At the optB88-vdW level, NiCuAl₂ (P4/mmm, No. 123) (+2% biaxial strain in the (001) plane) shows a volume of 12.8 Å³ per atom.

At the rMS-RPBEl level, Ag₇Cd (Fmmm, No. 69) (on the lattice of Ag7In) shows a density of states within about 0.2 eV of the Fermi energy of 0.262 states/eV per atom.

At the r²SCAN-L level, VMo₃B₄ (P1̄, No. 2) shows a theoretical energy band gap of 0.00 eV.

At the DFT-r2SCAN level, NiMoF₆ (R3̄, No. 148) shows a B_0 of 35 GPa.

According to r²SCAN+rVV10, MnNiZn6 (I4/mmm) (at 6 GPa) has a net spin moment of 0.00 μ_B/atom.

According to DFT-r2SCAN, MgV2Se4 (C2/m) has a volume of 19.2 Å³ per atom.

According to DFT (LDA), SrInAs (P-6m2) has a theoretical energy band gap of 0.00 eV.

According to vdW-DF2, Ce₂RhCuGe₄ (Amm2, No. 38) has a net spin moment of 0.15 μ_B/atom.